Relaxed structures from a DFT study of O on P's site in InAl3P4 (P-43m)

They can include metastable forms and reference structures, such as a clean host or a free molecule. Learned potentials proposed many of the starting structures, and made any amorphous part.

A periodic cell (Al18In6OP23, charge +1), relaxed in r2SCAN with forces of up to 0.12 eV/Å left:
48
Lattice="-5.5794 -5.5794 5.5794 -5.5794 5.5794 5.5794 -5.5794 0 -11.1589" pbc="T T T"
P -6.994 -1.386 -9.672
Al -8.412 -0.055 -8.298
P -7.085 1.408 -6.953
P -9.691 -1.578 -6.911
In -11.035 -5.516 -5.508
In -5.572 -0.07 -5.546
Al -8.404 2.801 -5.528
Al -8.448 -3.074 -5.402
O -9.281 -4.364 -4.369
P -7.098 -1.531 -4.127
P -9.742 1.459 -4.096
Al -5.576 -2.772 -2.786
Al -8.368 0.005 -2.821
Al -11.169 2.824 -2.753
Al -2.765 0.011 -2.749
Al -11.489 -2.522 -2.494
P -9.678 4.252 -1.579
P -7.094 -4.113 -1.54
P -9.686 -1.485 -1.481
P -7.049 1.46 -1.468
P -15.265 -1.425 -1.437
P -4.12 -1.438 -1.445
P -12.626 1.453 -1.443
Al -8.367 2.871 -0.067
Al -8.376 -2.833 0.006
In -11.137 0.011 -0.01
In -5.598 0.007 0.005
P -12.619 -1.425 1.433
P -9.69 1.505 1.414
P -7.035 4.163 1.445
P -9.715 -4.138 1.482
P -7.056 -1.461 1.452
P -4.148 1.432 1.514
Al -14.023 0.188 2.503
Al -11.175 -2.772 2.792
Al -5.591 -2.766 2.81
Al -8.378 0.022 2.771
Al -5.606 2.819 2.801
P -9.706 -1.449 4.12
P -7.04 1.465 4.131
P -6.99 -4.103 4.203
In -11.189 0.028 5.524
Al -8.418 -2.809 5.609
In -5.564 0.005 5.563
Al -8.348 2.832 5.584
P -7.087 -1.414 7.015
P -9.733 1.501 7.011
Al -8.408 0.059 8.359

A periodic cell (Al18In6OP23, charge -1), relaxed in r2SCAN with forces of up to 0.20 eV/Å left:
48
Lattice="-5.5794 -5.5794 5.5794 -5.5794 5.5794 5.5794 -5.5794 0 -11.1589" pbc="T T T"
Al -8.47 -0.101 -8.247
P -7.181 1.444 -6.981
P -9.737 -1.621 -6.85
In -5.58 0.02 -5.648
Al -8.455 2.852 -5.564
Al -8.253 -3.038 -5.424
In -11.148 -5.022 -5.013
O -8.761 -4.341 -4.349
P -7.001 -1.456 -4.156
P -9.735 1.451 -4.119
Al -11.401 -3.001 -2.996
Al -5.55 -2.765 -2.808
Al -8.398 -0.05 -2.836
Al -2.779 0.013 -2.758
Al -11.158 2.848 -2.825
Al -5.579 2.755 -2.818
P -9.757 -1.639 -1.654
P -9.645 4.276 -1.624
P -7.004 -4.105 -1.492
P -7.069 1.436 -1.484
P -12.552 1.461 -1.506
P -4.128 -1.432 -1.433
P -15.431 -1.227 -1.217
Al -8.389 -2.805 -0.064
In -11.117 -0.097 -0.14
Al -8.385 2.863 -0.085
In -5.609 0.031 0.037
P -9.688 -4.142 1.43
P -12.547 -1.495 1.402
P -7.077 -1.459 1.45
P -9.721 1.464 1.361
P -1.488 -1.392 1.489
P -7.055 4.134 1.461
P -4.188 1.467 1.569
Al -13.806 0.162 2.522
Al -8.399 0.028 2.762
Al -5.654 -2.801 2.855
Al -5.601 2.898 2.923
P -9.753 -1.443 4.104
P -7.08 -4.123 4.198
P -7.07 1.458 4.154
Al -8.461 -2.783 5.596
In -11.177 0.017 5.587
In -5.642 -0.039 5.631
Al -8.372 2.826 5.623
P -7.206 -1.408 7.066
P -9.757 1.497 7.06
Al -8.47 0.045 8.454

A periodic cell (Al18In6OP23, atomic moments summing to 0.5 μB), relaxed in r2SCAN with forces of up to 0.29 eV/Å left:
48
Lattice="-5.5794 -5.5794 5.5794 -5.5794 5.5794 5.5794 -5.5794 0 -11.1589" pbc="T T T"
Al -8.362 -0.053 -8.317
P -6.948 1.455 -7.11
P -9.69 -1.553 -6.934
In -5.606 -0.034 -5.587
Al -8.339 2.794 -5.623
In -11.105 -5.564 -5.522
Al -8.505 -2.934 -5.322
P -12.513 -1.541 -4.118
P -7.06 -1.478 -4.108
P -9.709 1.467 -4.133
O -9.45 -3.867 -3.883
Al -10.899 -2.936 -2.936
Al -13.907 -0.056 -2.791
Al -8.367 0.019 -2.796
Al -2.807 0.01 -2.797
Al -11.204 2.792 -2.766
P -9.712 4.225 -1.566
P -7.062 -4.111 -1.492
P -9.67 -1.486 -1.491
P -4.129 -1.458 -1.466
P -7.04 1.479 -1.465
P -12.696 1.455 -1.376
In -11.162 -0.041 -0.052
Al -8.392 2.85 -0.065
Al -8.36 -2.793 0.008
In -5.585 0.004 -0.009
P -9.748 -4.109 1.446
P -12.706 -1.356 1.443
P -9.709 1.461 1.394
P -7.059 4.137 1.433
P -7.015 -1.469 1.465
P -4.124 1.422 1.482
Al -14.103 0.267 2.624
Al -5.561 -2.825 2.809
Al -11.208 -2.731 2.771
Al -8.375 0.004 2.762
Al -11.152 2.786 2.777
Al -5.601 2.789 2.772
P -7.031 -4.151 4.135
P -9.696 -1.463 4.116
P -7.045 1.448 4.111
P -4.13 4.107 4.105
In -11.178 -0.009 5.542
Al -8.355 -2.813 5.593
In -5.585 -0.004 5.564
Al -8.381 2.779 5.568
P -9.693 1.41 7.023
P -7.058 4.106 7.033

A periodic cell (Al18In6OP23, charge +1), relaxed in r2SCAN:
48
Lattice="-5.5794 -5.5794 5.5794 -5.5794 5.5794 5.5794 -5.5794 0 -11.1589" pbc="T T T"
P -7.057 -1.474 -9.654
Al -8.37 -0.024 -8.284
P -6.936 1.461 -7.096
P -9.684 -1.553 -6.921
In -5.608 -0.043 -5.571
Al -8.318 2.786 -5.59
Al -8.505 -2.947 -5.318
P -12.503 -1.54 -4.115
P -7.067 -1.494 -4.099
P -9.703 1.462 -4.126
O -9.528 -3.962 -3.959
Al -10.895 -2.943 -2.937
Al -13.877 -0.028 -2.801
Al -8.358 0.017 -2.789
Al -2.824 0.017 -2.806
Al -11.165 2.787 -2.741
P -9.7 4.237 -1.552
P -7.066 -4.099 -1.495
P -15.24 -1.471 -1.475
P -9.665 -1.497 -1.501
P -4.126 -1.446 -1.456
P -7.038 1.484 -1.461
P -12.682 1.458 -1.369
In -11.147 -0.047 -0.05
Al -8.373 2.857 -0.053
Al -8.36 -2.79 0.012
In -5.591 0.012 -0.004
P -12.699 -1.346 1.449
P -9.7 1.467 1.391
P -7.044 4.158 1.444
P -9.754 -4.098 1.455
P -7.016 -1.462 1.466
P -4.116 1.427 1.489
Al -14.095 0.267 2.632
Al -5.537 -2.793 2.792
Al -11.204 -2.721 2.789
Al -8.367 0.018 2.763
Al -11.14 2.785 2.78
Al -5.6 2.783 2.764
P -7.039 -4.097 4.124
P -9.687 -1.448 4.119
P -7.036 1.46 4.123
In -5.742 5.398 5.422
In -11.179 0.002 5.532
Al -8.371 -2.785 5.615
In -5.581 0.002 5.568
Al -8.39 2.777 5.568
P -9.688 1.418 7.027

A periodic cell (Al18In6OP23, atomic moments summing to 0.4 μB), relaxed in r2SCAN with forces of up to 0.20 eV/Å left:
48
Lattice="-5.5794 -5.5794 5.5794 -5.5794 5.5794 5.5794 -5.5794 0 -11.1589" pbc="T T T"
P -7.027 -1.393 -9.66
Al -8.433 -0.073 -8.265
P -7.126 1.428 -6.97
P -9.709 -1.598 -6.883
In -5.578 -0.027 -5.598
Al -8.422 2.825 -5.552
Al -8.351 -3.051 -5.414
In -11.067 -5.303 -5.294
O -9.059 -4.348 -4.355
P -7.045 -1.5 -4.139
P -9.733 1.453 -4.108
Al -11.377 -2.833 -2.821
Al -8.382 -0.03 -2.824
Al -2.768 0.01 -2.757
Al -11.154 2.83 -2.781
Al -5.588 2.783 -2.803
P -9.731 -1.572 -1.577
P -9.657 4.264 -1.598
P -7.044 -4.108 -1.521
P -7.058 1.447 -1.477
P -12.585 1.455 -1.467
P -4.119 -1.433 -1.44
P -15.35 -1.328 -1.331
In -11.12 -0.056 -0.083
Al -8.371 2.866 -0.075
Al -8.382 -2.815 -0.036
In -5.6 0.021 0.022
P -12.582 -1.458 1.416
P -7.065 -1.461 1.448
P -9.7 1.478 1.382
P -9.699 -4.138 1.455
P -4.157 1.45 1.538
P -7.036 4.149 1.451
Al -13.914 0.172 2.517
Al -5.614 -2.778 2.827
Al -8.384 0.024 2.766
Al -11.132 2.806 2.778
Al -5.597 2.852 2.857
P -9.726 -1.448 4.11
P -7.05 1.462 4.142
P -7.032 -4.104 4.196
Al -8.429 -2.786 5.605
In -11.177 0.024 5.551
In -5.601 -0.019 5.597
Al -8.354 2.83 5.6
P -7.143 -1.406 7.041
P -9.738 1.5 7.035
Al -8.43 0.05 8.408

A periodic cell (Al36In12OP47, charge +1), relaxed in r2SCAN:
96
Lattice="5.5794 11.1589 5.5794 5.5794 5.5794 -11.1589 -5.5794 11.1589 -5.5794" pbc="T T T"
Al 0.019 13.954 -13.936
P 1.474 15.396 -12.731
P 4.106 12.613 -12.613
P 4.112 23.762 -12.616
Al 2.77 14.005 -11.215
In 5.532 16.754 -11.191
Al 2.779 19.492 -11.152
In 5.575 22.312 -11.152
In 0.023 16.711 -11.14
P 4.076 9.757 -9.732
P 7.031 12.624 -9.691
P 1.428 12.661 -9.731
P -1.471 15.278 -9.695
P 4.103 15.29 -9.715
P 1.445 18.188 -9.684
P 7.03 18.175 -9.697
P 4.112 20.843 -9.713
P 7.037 23.764 -9.696
Al 2.741 11.212 -8.37
Al 5.567 13.961 -8.373
Al 2.773 16.724 -8.354
Al 5.569 19.51 -8.373
Al 2.792 22.301 -8.367
Al 8.362 22.299 -8.362
Al -0.028 13.95 -8.348
Al 8.386 16.73 -8.342
Al 5.236 8.665 -8.064
P 4.07 7.001 -6.972
P 1.467 9.692 -7.035
P 7.026 9.696 -7.03
P -1.469 12.59 -7.017
P 4.107 12.63 -7.035
P 1.43 15.277 -7.014
P 7.033 15.285 -7.029
P 4.107 18.187 -7.036
P 9.757 18.202 -6.973
P 7.027 20.841 -7.032
P 1.448 20.855 -7.028
P 4.123 23.777 -7.045
In 0.001 5.572 -5.566
Al -2.773 8.347 -5.57
In 0.018 11.144 -5.587
Al 2.774 13.95 -5.562
Al 8.399 13.978 -5.586
In -0.064 16.691 -5.554
In 5.565 16.737 -5.578
Al 2.764 19.5 -5.573
Al 8.342 19.507 -5.567
In 5.573 22.314 -5.583
Al 2.789 25.095 -5.575
Al 2.747 8.365 -5.51
In -5.442 11.196 -5.54
In 5.567 11.202 -5.548
Al -2.863 13.649 -5.4
O -3.683 12.348 -4.371
P 1.439 7 -4.059
P -1.459 9.71 -4.141
P 4.124 9.708 -4.108
P 1.447 12.612 -4.111
P 7.068 12.636 -4.117
P -1.531 15.191 -4.11
P 4.122 15.278 -4.118
P 9.769 15.341 -4.111
P 1.422 18.164 -4.111
P 7.022 18.188 -4.108
P 4.117 20.843 -4.136
Al -2.86 11.316 -3.073
Al 0.02 2.792 -2.766
Al -0.023 8.378 -2.773
Al 5.565 8.356 -2.768
Al 2.78 11.16 -2.775
Al 5.575 13.943 -2.784
Al -0.005 13.95 -2.771
Al 2.779 16.721 -2.782
Al 8.346 16.727 -2.792
Al -0.011 19.522 -2.777
Al 5.566 19.525 -2.779
Al 2.809 22.305 -2.799
Al 2.771 5.509 -2.714
P -1.53 12.615 -1.533
P 4.12 18.176 -1.454
P 4.095 7.023 -1.438
P 1.44 9.71 -1.445
P 4.119 12.615 -1.449
P 1.455 15.272 -1.437
P 7.032 15.274 -1.45
P 1.487 20.857 -1.445
P 1.478 3.994 -1.324
In 0.027 5.594 -0.017
Al 2.782 8.381 0.014
In 5.581 11.164 0.006
Al 2.789 13.937 0.02
P 4.13 9.708 1.468
P 7.04 12.61 1.468
P 4.131 15.269 1.474
Al 2.78 5.572 2.771

A periodic cell (Al36In12OP47, charge -1), relaxed in r2SCAN:
96
Lattice="5.5794 11.1589 5.5794 5.5794 5.5794 -11.1589 -5.5794 11.1589 -5.5794" pbc="T T T"
Al -0.016 14 -13.974
Al 2.76 22.255 -13.965
P 1.503 15.417 -12.774
P 4.079 23.756 -12.623
Al 2.773 14.007 -11.259
In -0.004 16.728 -11.215
Al 2.74 19.505 -11.23
In 5.557 22.33 -11.153
In 5.6 6.117 -10.611
P 1.446 12.664 -9.771
P 4.065 20.851 -9.75
P 4.016 9.732 -9.744
P 7.021 12.589 -9.703
P -1.464 15.27 -9.733
P 4.102 15.278 -9.732
P 1.439 18.18 -9.727
P 7.018 18.186 -9.689
P 7.018 23.788 -9.705
Al 5.361 8.146 -8.597
Al 2.742 11.19 -8.403
Al 5.558 13.938 -8.388
Al 0.011 13.964 -8.403
Al 2.778 16.735 -8.382
Al 5.526 19.53 -8.397
Al 2.758 22.311 -8.387
Al 8.33 22.31 -8.375
Al 8.371 16.737 -8.338
P 6.944 9.525 -7.221
P 1.477 9.672 -7.058
P -1.391 12.587 -7.094
P 4.106 12.601 -7.054
P 6.955 20.875 -7.053
P 4.097 23.794 -7.07
P 4.014 6.988 -7.015
P 1.447 15.294 -7.03
P 7.009 15.27 -7.045
P 4.084 18.203 -7.037
P 9.693 18.177 -6.994
P 1.429 20.849 -7.038
In 5.585 11.06 -5.687
Al -2.843 8.435 -5.586
In 0.031 11.124 -5.617
Al 2.784 13.942 -5.586
Al 8.359 13.953 -5.578
In 5.554 16.735 -5.593
Al 2.756 19.528 -5.557
Al 8.305 19.531 -5.628
In 5.515 22.336 -5.573
Al 2.754 8.327 -5.545
In 0.009 16.762 -5.546
Al -2.646 13.685 -5.42
O -3.154 12.389 -4.341
P 6.994 12.567 -4.178
P 1.465 6.948 -4.068
P -1.376 9.641 -4.15
P 4.12 9.684 -4.141
P 1.462 12.599 -4.129
P -1.424 15.264 -4.115
P 4.098 15.284 -4.122
P 9.687 15.31 -4.146
P 1.423 18.246 -4.05
P 7.011 18.176 -4.125
P 4.076 20.867 -4.096
Al -2.644 11.305 -3.05
Al 0.02 8.316 -2.78
Al 5.561 8.34 -2.797
Al 2.788 11.135 -2.793
Al 5.539 13.9 -2.816
Al 0.036 13.959 -2.772
Al 8.303 16.664 -2.776
Al 2.777 16.751 -2.775
Al 5.559 19.52 -2.794
Al -0.007 2.761 -2.725
Al 2.781 5.465 -2.714
Al -0.003 19.625 -2.658
Al 2.729 22.291 -2.71
P -1.462 7.006 -1.466
P -1.435 12.622 -1.477
P 4.104 7.009 -1.448
P 1.462 9.678 -1.448
P 4.094 12.598 -1.444
P 6.951 15.237 -1.444
P 1.468 15.292 -1.425
P 4.086 18.221 -1.441
P 1.508 3.958 -1.305
P 1.317 21.07 -1.225
In 0.001 5.526 -0.006
Al 2.794 8.352 0.024
In -0.001 11.151 -0.01
In 5.571 11.156 0.016
Al 2.784 13.943 0.033
Al 8.333 13.926 -0.003
In 5.532 16.738 0.014
P 4.12 9.702 1.48
P 7.023 12.605 1.483
P 4.122 15.266 1.496

A periodic cell (Al36In12OP47, atomic moments summing to 0.4 μB), relaxed in r2SCAN with forces of up to 0.11 eV/Å left:
96
Lattice="5.5794 11.1589 5.5794 5.5794 5.5794 -11.1589 -5.5794 11.1589 -5.5794" pbc="T T T"
In 0.11 16.981 -16.485
Al 2.774 22.279 -13.954
Al 0.012 13.972 -13.937
P 1.494 15.406 -12.739
P 4.113 12.603 -12.613
P 4.101 23.759 -12.611
Al 2.776 14.006 -11.224
In 0.008 16.719 -11.17
In 5.56 16.744 -11.174
Al 2.763 19.504 -11.193
In 5.573 22.323 -11.144
P 4.053 9.749 -9.734
P 7.032 12.603 -9.693
P 1.442 12.663 -9.738
P -1.465 15.274 -9.703
P 4.11 15.285 -9.714
P 1.449 18.185 -9.704
P 7.031 18.183 -9.686
P 4.092 20.849 -9.728
P 7.034 23.779 -9.693
Al 5.367 8.345 -8.388
Al 2.753 11.198 -8.379
Al 5.572 13.949 -8.375
Al -0.006 13.957 -8.365
Al 2.779 16.731 -8.363
Al -0.009 19.504 -8.358
Al 5.551 19.524 -8.379
Al 2.778 22.307 -8.372
Al 8.35 22.306 -8.362
Al -2.799 11.142 -8.331
Al 8.386 16.735 -8.331
P 6.98 9.609 -7.123
P 4.051 6.996 -6.988
P 1.481 9.681 -7.041
P -1.428 12.59 -7.038
P 4.113 12.618 -7.039
P 1.445 15.285 -7.016
P 7.027 15.281 -7.028
P 4.102 18.196 -7.031
P 9.729 18.207 -6.98
P 1.443 20.852 -7.028
P 6.995 20.86 -7.036
P 4.114 23.784 -7.049
In -0.015 5.579 -5.56
Al -2.799 8.388 -5.571
In 0.037 11.132 -5.596
In 5.582 11.126 -5.618
Al 2.786 13.946 -5.568
Al 8.387 13.969 -5.576
In 5.565 16.74 -5.576
Al 2.766 19.517 -5.56
Al 8.33 19.531 -5.585
In 5.551 22.327 -5.569
Al 2.763 8.347 -5.525
In -0.024 16.724 -5.543
Al -2.761 13.67 -5.4
O -3.461 12.369 -4.347
P 1.456 6.98 -4.059
P -1.416 9.683 -4.138
P 4.13 9.695 -4.118
P 1.461 12.605 -4.114
P 7.036 12.605 -4.144
P -1.473 15.223 -4.105
P 4.116 15.282 -4.114
P 9.736 15.323 -4.107
P 1.429 18.205 -4.075
P 7.026 18.184 -4.111
P 4.104 20.855 -4.109
Al -2.759 11.31 -3.049
Al 0.002 8.351 -2.769
Al 2.791 11.146 -2.78
Al 5.565 13.924 -2.793
Al 0.025 13.956 -2.765
Al 2.786 16.738 -2.772
Al 8.333 16.704 -2.77
Al 5.573 19.524 -2.781
Al 0.017 2.788 -2.744
Al 2.779 5.492 -2.709
Al -0.006 19.569 -2.719
P -1.476 12.618 -1.504
P 4.105 7.017 -1.435
P 1.456 9.696 -1.44
P 4.112 12.607 -1.443
P 1.469 15.285 -1.425
P 6.999 15.258 -1.44
P 4.112 18.202 -1.443
P 1.498 3.981 -1.309
P 1.407 20.958 -1.336
In 0.014 5.562 -0.009
Al 2.792 8.366 0.025
In 5.584 11.162 0.015
Al 2.795 13.941 0.031
Al 8.356 13.932 0.008
P 4.13 9.709 1.478
P 7.037 12.608 1.484
P 4.131 15.272 1.49

A periodic cell (Al18In6OP23, charge -1), relaxed in r2SCAN with forces of up to 0.27 eV/Å left:
48
Lattice="-5.5794 -5.5794 5.5794 -5.5794 5.5794 5.5794 -5.5794 0 -11.1589" pbc="T T T"
Al -8.314 -0.039 -8.339
P -6.876 1.472 -7.133
P -9.682 -1.485 -6.957
In -5.516 -0.003 -5.588
Al -8.298 2.775 -5.643
Al -8.501 -2.765 -5.306
In -10.823 5.446 -5.243
P -12.53 -1.468 -4.105
P -7.009 -1.384 -4.099
P -9.705 1.482 -4.118
O -9.467 -3.498 -3.891
Al -10.881 -2.765 -2.918
Al -5.613 -2.796 -2.787
Al -13.959 -0.041 -2.771
Al -8.347 0.062 -2.766
Al -2.726 0.015 -2.707
Al -11.239 2.775 -2.72
P -7.184 -4.161 -1.608
P -9.702 4.179 -1.554
P -4.134 -1.473 -1.454
P -9.66 -1.398 -1.422
P -7.011 1.491 -1.422
P -12.754 1.467 -1.323
Al -8.342 -2.805 -0.012
In -11.205 -0.018 0.013
In -5.569 -0.018 0.018
Al -8.403 2.847 -0.036
P -9.719 1.466 1.433
P -7.053 4.138 1.446
P -9.668 -4.114 1.495
P -7.003 -1.501 1.487
P -12.701 -1.404 1.469
P -4.099 1.417 1.476
Al -14.389 0.252 2.346
Al -11.178 -2.74 2.779
Al -8.378 -0.015 2.767
Al -5.589 2.774 2.757
Al -5.557 -2.853 2.862
P -9.671 -1.477 4.14
P -7.055 1.45 4.098
P -4.123 4.047 4.079
P -6.875 -4.24 4.299
In -11.248 0 5.477
Al -8.298 -2.831 5.607
In -5.58 0.035 5.566
Al -8.404 2.753 5.58
P -9.748 1.39 7.008
P -7.085 4.048 7.035

A periodic cell (Al18In6OP23, charge +1), relaxed in HSE06 with forces of up to 0.14 eV/Å left:
48
Lattice="-5.5794 -5.5794 5.5794 -5.5794 5.5794 5.5794 -5.5794 0 -11.1589" pbc="T T T"
P -6.985 -1.383 -9.67
Al -8.416 -0.06 -8.3
P -7.087 1.402 -6.955
P -9.694 -1.583 -6.911
In -11.137 0.008 -5.596
In -5.571 -0.071 -5.546
Al -8.397 2.805 -5.528
Al -8.449 -3.074 -5.401
O -9.287 -4.368 -4.376
P -7.097 -1.531 -4.128
P -9.74 1.469 -4.097
Al -5.572 -2.767 -2.786
Al -8.367 0.008 -2.824
Al -2.759 0.011 -2.751
Al -11.167 2.825 -2.746
Al -11.502 -2.506 -2.482
P -9.676 4.257 -1.581
P -7.092 -4.111 -1.546
P -9.678 -1.486 -1.478
P -7.049 1.458 -1.464
P -15.267 -1.431 -1.438
P -4.117 -1.432 -1.443
P -12.628 1.455 -1.441
Al -8.374 2.869 -0.07
Al -8.374 -2.842 0.009
In -11.139 0.01 -0.011
In -5.598 0.006 0.01
In -16.616 0.057 0.06
P -12.617 -1.424 1.442
P -9.695 1.504 1.412
P -7.036 4.157 1.441
P -9.718 -4.144 1.486
P -7.059 -1.461 1.451
P -4.147 1.433 1.517
Al -14.024 0.192 2.499
Al -11.175 -2.774 2.796
Al -5.587 -2.767 2.802
Al -8.381 0.024 2.769
Al -5.61 2.814 2.802
P -9.707 -1.446 4.123
P -7.044 1.462 4.137
P -6.983 -4.099 4.201
In -11.194 0.03 5.524
Al -8.419 -2.814 5.607
Al -8.345 2.837 5.587
P -7.091 -1.408 7.007
P -9.729 1.496 7.005
Al -8.408 0.059 8.364

A periodic cell (Al18In6OP23, net moment 1 μB), relaxed in HSE06 with forces of up to 0.19 eV/Å left:
48
Lattice="-5.5794 -5.5794 5.5794 -5.5794 5.5794 5.5794 -5.5794 0 -11.1589" pbc="T T T"
P -7.017 -1.397 -9.662
Al -8.431 -0.079 -8.271
P -7.132 1.426 -6.972
P -9.709 -1.598 -6.884
In -5.578 -0.028 -5.604
Al -8.42 2.832 -5.554
Al -8.356 -3.052 -5.41
In -11.074 -5.312 -5.303
O -9.066 -4.354 -4.361
P -7.043 -1.499 -4.141
P -9.731 1.46 -4.111
Al -11.382 -2.83 -2.814
Al -8.384 -0.028 -2.826
Al -2.766 0.01 -2.756
Al -11.149 2.83 -2.774
Al -5.584 2.78 -2.803
P -9.729 -1.57 -1.576
P -9.651 4.265 -1.596
P -7.043 -4.11 -1.519
P -7.054 1.443 -1.476
P -12.591 1.46 -1.467
P -4.12 -1.431 -1.436
P -15.361 -1.325 -1.324
In -11.123 -0.057 -0.087
Al -8.374 2.86 -0.076
Al -8.385 -2.818 -0.035
In -5.594 0.025 0.027
P -12.581 -1.456 1.424
P -7.066 -1.458 1.445
P -9.708 1.476 1.379
P -7.04 4.148 1.446
P -9.701 -4.146 1.453
P -4.153 1.454 1.546
Al -13.919 0.178 2.514
Al -5.611 -2.773 2.822
Al -8.388 0.028 2.764
Al -11.131 2.808 2.78
Al -5.599 2.857 2.856
P -9.725 -1.447 4.113
P -7.046 1.46 4.14
P -7.024 -4.103 4.194
Al -8.428 -2.792 5.604
In -11.173 0.028 5.555
In -5.597 -0.021 5.598
Al -8.351 2.831 5.599
P -7.145 -1.409 7.041
P -9.731 1.501 7.039
Al -8.432 0.044 8.414

A periodic cell (Al18In6OP23, charge -1), relaxed in HSE06 with forces of up to 0.19 eV/Å left:
48
Lattice="-5.5794 -5.5794 5.5794 -5.5794 5.5794 5.5794 -5.5794 0 -11.1589" pbc="T T T"
Al -8.459 -0.109 -8.253
P -7.186 1.452 -6.99
P -9.727 -1.624 -6.851
In -5.584 0.018 -5.662
Al -8.473 2.861 -5.58
Al -8.246 -3.041 -5.422
In -11.163 -5.016 -5.008
O -8.757 -4.343 -4.351
P -6.995 -1.454 -4.151
P -9.743 1.46 -4.123
Al -11.398 -3.01 -3.007
Al -8.407 -0.047 -2.839
Al -2.785 0.008 -2.765
Al -5.58 2.756 -2.814
Al -11.157 2.856 -2.817
P -9.772 -1.634 -1.659
P -9.636 4.282 -1.624
P -7.006 -4.1 -1.483
P -7.07 1.431 -1.482
P -12.555 1.458 -1.514
P -4.135 -1.429 -1.429
P -15.473 -1.211 -1.194
Al -8.405 -2.797 -0.066
In -11.122 -0.101 -0.142
Al -8.385 2.865 -0.085
In -5.603 0.038 0.047
P -9.698 -4.146 1.425
P -12.554 -1.506 1.397
P -7.083 -1.458 1.448
P -9.719 1.455 1.353
P -1.481 -1.397 1.474
P -7.046 4.133 1.46
P -4.164 1.472 1.57
Al -13.798 0.167 2.519
Al -8.398 0.033 2.769
Al -11.124 2.807 2.77
Al -5.655 -2.792 2.859
Al -5.586 2.898 2.921
P -9.746 -1.449 4.111
P -7.071 -4.14 4.19
P -7.057 1.463 4.156
Al -8.437 -2.786 5.594
In -11.167 0.021 5.59
In -5.636 -0.048 5.628
Al -8.379 2.821 5.622
P -7.202 -1.404 7.079
P -9.754 1.498 7.078
Al -8.486 0.028 8.473

A periodic cell (Al18In6OP23, charge +1), relaxed in DD-RSH-CAM with forces of up to 0.31 eV/Å left:
48
Lattice="-5.5794 -5.5794 5.5794 -5.5794 5.5794 5.5794 -5.5794 0 -11.1589" pbc="T T T"
P -6.985 -1.383 -9.668
Al -8.416 -0.062 -8.298
P -7.089 1.402 -6.955
P -9.688 -1.59 -6.911
In -11.135 0.007 -5.597
In -11.03 -5.515 -5.511
In -5.57 -0.074 -5.546
Al -8.398 2.806 -5.528
Al -8.451 -3.081 -5.396
O -9.284 -4.367 -4.376
P -7.102 -1.534 -4.127
P -9.739 1.472 -4.094
Al -5.574 -2.767 -2.786
Al -8.368 0.008 -2.825
Al -2.758 0.011 -2.749
Al -11.168 2.826 -2.744
Al -11.502 -2.509 -2.484
P -9.671 4.258 -1.589
P -7.096 -4.11 -1.549
P -9.674 -1.493 -1.484
P -7.052 1.46 -1.466
P -15.266 -1.43 -1.438
P -4.115 -1.436 -1.446
P -12.631 1.457 -1.442
Al -8.374 2.872 -0.072
Al -8.375 -2.843 0.009
In -11.137 0.008 -0.013
In -5.598 0.006 0.009
P -12.62 -1.425 1.444
P -9.692 1.508 1.413
P -7.038 4.155 1.443
P -9.717 -4.142 1.489
P -7.062 -1.464 1.453
P -4.146 1.434 1.521
Al -14.026 0.198 2.492
Al -11.176 -2.773 2.796
Al -5.587 -2.767 2.803
Al -8.381 0.024 2.769
Al -5.61 2.815 2.804
P -9.703 -1.449 4.121
P -7.046 1.464 4.135
P -6.983 -4.098 4.202
In -11.195 0.03 5.522
Al -8.419 -2.815 5.607
Al -8.344 2.838 5.587
P -7.094 -1.409 7.008
P -9.727 1.499 7.007
Al -8.409 0.06 8.364

A periodic cell (Al18In6OP23, net moment 1 μB), relaxed in DD-RSH-CAM with forces of up to 0.19 eV/Å left:
48
Lattice="-5.5794 -5.5794 5.5794 -5.5794 5.5794 5.5794 -5.5794 0 -11.1589" pbc="T T T"
P -7.019 -1.387 -9.662
Al -8.433 -0.08 -8.263
P -7.134 1.428 -6.967
P -9.702 -1.61 -6.878
In -5.576 -0.034 -5.603
Al -8.427 2.827 -5.549
Al -8.361 -3.074 -5.396
In -11.06 -5.31 -5.302
O -9.062 -4.364 -4.37
P -7.049 -1.507 -4.141
P -9.735 1.457 -4.101
Al -11.39 -2.821 -2.805
Al -5.551 -2.769 -2.798
Al -8.381 -0.03 -2.825
Al -2.765 0.011 -2.758
Al -11.154 2.834 -2.774
Al -5.59 2.783 -2.803
P -9.726 -1.573 -1.58
P -9.649 4.269 -1.61
P -7.05 -4.107 -1.527
P -7.057 1.446 -1.475
P -12.593 1.462 -1.467
P -4.112 -1.434 -1.436
P -15.354 -1.324 -1.326
In -11.118 -0.055 -0.086
Al -8.374 2.87 -0.081
Al -8.385 -2.818 -0.036
In -5.594 0.022 0.027
P -12.588 -1.456 1.421
P -7.068 -1.464 1.449
P -9.702 1.485 1.38
P -9.702 -4.14 1.456
P -4.147 1.452 1.547
P -7.037 4.144 1.452
Al -13.924 0.192 2.493
Al -5.612 -2.773 2.828
Al -8.389 0.028 2.762
Al -5.593 2.854 2.857
P -9.721 -1.452 4.109
P -7.048 1.462 4.135
P -7.023 -4.108 4.198
In -11.177 0.025 5.549
Al -8.425 -2.793 5.605
In -5.594 -0.02 5.594
Al -8.346 2.83 5.601
P -7.146 -1.406 7.043
P -9.736 1.506 7.036
Al -8.435 0.052 8.409
